First-principles data

- amorphous SiO2 of ordinary density, built by bond switching, one Kr atom, at one cell's lowest site, centred 2.85 Å from the nearest atom of the undisturbed glass, closest contact Kr to O 3.00 Å, at rest: r2SCAN+rVV10 (remark: the glass is a bond-switching model) Kr Bader charge 0.02 e, Δr_max of the host atoms 0.17 Å, strain energy E_strain of the host glass 0.04 eV
- O at an interstitial site in amorphous In-Ga-Zn oxide (In:Ga:Zn = 2:1:2 at. ratio), at a site where it rests at charge 0 as a peroxide ion, with O bonded to Ga at 1.88 Å, Zn at 2.01 Å, and O bonded to In at 2.12 Å, Zn at 2.16 Å, In at 2.50 Å: DFT-HSE06 (remark: a learned potential made the glass; not checked against measurements, and a related check on crystals missed; a single hole may be bound too weakly; one site in one model) effective correlation energy U -0.83 eV
- tetragonal BaTiO3 (P4mm), interstitial Cu, with the pure elements as reservoirs: r2SCAN with HSE06 band edges (remark: the perfect host is probably unstable at 0 K; a lower state may be missing; not checked against measurements) formation energy (EF = Eg/2) 1.95 eV, stable charge state q at midgap EF 2 e
- ethanol vapor adsorbed on unpassivated Ta(110), non-dissociative adsorption, θ = 0.81 nm⁻²: r2SCAN+rVV10 (remark: this method missed its lab check; at best metastable, as a reacted form is lower in r2SCAN+rVV10) ΔE_ads (negative means binding) -1.24 eV
- cubic ruthenium aluminide (Pm-3m), B_i center: DFT-PBEsol (remark: not checked against measurements) defect formation energy relative to the lowest-energy B site at the Ru-rich limit where a native defect becomes spontaneous 0.59 eV, defect formation energy relative to the lowest-energy B site at the Al-rich limit where a native defect becomes spontaneous 0.00 eV, E_f − E_f,min for B sites at mid-range chemical potentials 0.02 eV
- dual cation-doped m-Hf0.5Zr0.5O2 (P21/c) with La on 6.25% and Ti on 3.12% of cation sites and charge-compensating vacancies on 1.56% of O sites, zero stress, one Zr15Hf14La2TiO63 special quasirandom structure (SQS): r2SCAN+rVV10 average QTAIM atomic charge of La 2.15 e, average QTAIM atomic charge of Hf 2.72 e, average QTAIM atomic charge of Zr 2.68 e, average QTAIM atomic charge of Ti 2.31 e, average QTAIM atomic charge of O -1.35 e
- a-Si3N4 slab terminated by NH2 (4.3 nm⁻²) and NH (4.3 nm⁻²), inhibitor layer of benzenethiol (bound by PhSH + NH2* → C6H5S* + NH3), 1.16 nm² of surface per supercell: rev-vdW-DF2//r2SCAN+rVV10 (remark: r2SCAN+rVV10 missed its lab check on layers' densities and losses; one patch of a glass that a learned potential made; the slab has a lower form; this layer may not form) coverage-dependent reaction energy per added molecule (0 to 0.9 molecules per nm²) -0.42 eV, coverage-dependent reaction energy per added molecule (0.9 to 1.7 molecules per nm²) -0.38 eV, coverage-dependent reaction energy per added molecule (1.7 to 2.6 molecules per nm²) -0.29 eV, coverage-dependent reaction energy per added molecule (2.6 to 3.4 molecules per nm²) 0.13 eV, coverage-dependent reaction energy per added molecule (3.4 to 4.3 molecules per nm²) 0.88 eV
- HfCl4/Si(100)-(2×1)-Cl (one Cl bonded to each dimer atom), non-dissociative adsorption, θ = 0.85 nm⁻²: r2SCAN+rVV10 net Bader charge of the adsorbate 0.00 e, VL shift upon adsorption 0.12 eV
- amorphous In3GaZn2O8 capped with amorphous Al2O3, O atom (bonded to 1 H at 0.98 Å, 1 Zn at 1.95 Å and 1 In at 2.15 Å; bonded to the added H; 1.5 Å into the amorphous In3GaZn2O8 from the interface) at an O vacancy with added 2 H (charge +3; spin moment 1 μB; 1.9 Å into the amorphous In3GaZn2O8 from the interface) in a stack: HSE06 ΔSCF (remark: atoms' shifts narrowly missed their lab check; one small model of the interface; the mean of any spin-split line; includes a wider rearrangement of the stack; the passivant doesn't stay bonded at the defect) O 1s BE shift vs. the same atom without the defect 2.37 eV
- t-phase (P42/nmc) ZrO2 with an uncompensated O-vacancy concentration of 1.56% of O sites, lattice-matched to the (001) plane of the polar phase at +2% biaxial strain, in its own lowest-energy orientation, Zr32O63 supercell: DFT-r2SCAN (remark: not checked against measurements; the tetragonal cell is distorted, and is tetragonal only on average) average high-frequency dielectric constant ε∞ 4.97
- wurtzite gallium nitride (P6_3mc), (B_Ga + B_Ga) complex, charge +1, spin 1/2, about C1 symmetry, nucleus: B with 4 N at 1.60 to 1.66 Å, part of the defect, 1.6 Å from the atom with the most spin: r2SCAN on HSE06 geometries ¹¹B quadrupolar coupling constant CQ -0.28 MHz, local spin population from Voronoi analysis -0.016 electrons
- perovskite (SrTiO3)_8 containing 3 Sr-site La and 3 Ti-site Al, one SQS supercell relaxed to zero stress, P1 symmetry: r2SCAN+rVV10 (remark: not checked against measurements) effective co-ordination number of lanthanum 10.9, largest deviation of La from its ideal lattice site 0.14 Å, average Ti bond length 1.945 Å, shortest Ti–ligand distance 1.901 Å, effective co-ordination number of titanium 6, largest deviation of Ti from its ideal lattice site 0.05 Å